Q: What does PBEsol give for Au4Ta (space group No. 139)?
A: The bulk modulus is 186 GPa.

Task: estimate the r2SCAN result for Hg4Ag5 (space group I4/mmm).
Answer: density of states within about 0.4 eV of the Fermi level 0.271 states/eV per atom

Task: estimate the HSE12+SOC result for a slab model of the (101) surface of BiLu2O2 (thickness: approx. 7 Å, indexing: ordered cell) (remark: doubtful).
Answer: work function 2.70 eV

Q: What does rVV10 give for ZnSnTe2 (space group No. 186)?
A: The theoretical band gap is 0.17 eV.

Task: estimate the r2SCAN result for the Al4Cu2Ag(0001) surface (space group No. 166) (15.3-Å-thick slab).
Answer: surface energy 0.81 J/m²

Task: estimate the SG4 result for a free-standing 2D crystal of BiSnSbTe4 (space group No. 10) (number of layers: 1).
Answer: electron affinity 4.23 eV

Q: What does r2SCAN+D3(BJ) give for the Zn2MgN2(11-20) surface (space group No. 164) (8.3-Å-thick slab)?
A: The electron affinity is 4.40 eV.

Task: estimate the r2SCAN result for a K substitutional on Sr (K_{Sr}) in InAu4Sr (space group No. 216) (x_K = 12.5%).
Answer: reflectance at 589 nm 66.21 %, refractive index at 589 nm 1.956, extinction coefficient at 589 nm 3.797, refractive index at 193 nm 1.237 and extinction coefficient at 193 nm 1.492

Q: What does r2SCAN give for the NbTiCAs(11-20) surface (space group No. 187) (4.9-Å-thick slab)?
A: The density of states within about 0.2 eV of the Fermi level is 0.374 states/eV per atom.

Task: estimate the PBEsol result for Ni3CuCo6Ru6 (space group No. 42).
Answer: volume 11.6 Å³ per atom

Task: estimate the PBEsol result for a Mn substitutional on Pd (Mn_{Pd}) in Pd2Nb (space group No. 71) (1 out of 18).
Answer: lattice constant a 2.790 Å, lattice constant b 3.919 Å, lattice constant c 8.355 Å, mean distance from the doped site to its 12 nearest neighbours 2.765 Å and change in volume per atom -0.204 %

Task: estimate the PET-OMat-S (machine-learned potential) result for Pb substituting for Al (site 3 of 3) in Sc2GaAl3N6 (space group P4mm) (1 in 12).
Answer: substitution energy 6.06 eV

Task: estimate the LDA result for Al4InPAs4 (space group No. 44).
Answer: theoretical widest gap near the Fermi level 1.240 eV and theoretical gap between filled and empty levels 1.240 eV

Q: What does HSE06 give for AlIn2N3 (space group No. 164)?
A: The theoretical band gap is 2.27 eV.

Q: What does PBEsol give for a slab model of the (110) surface of AuMgSb (thickness ≈ 11 Å, indices referred to the ordered cell, Cd substituted for the outermost Mg)?
A: The mean distance to the nearest neighbour is 2.752 Å, the height between the outermost atoms is 9.462 Å and the distance from a replaced site to the nearest atom of the rest of the film is 2.872 Å.

Q: What does r2SCAN give for the GaCuNiRh(110) surface (space group No. 216) (10.2-Å-thick slab)?
A: The theoretical band gap is 0.00 eV.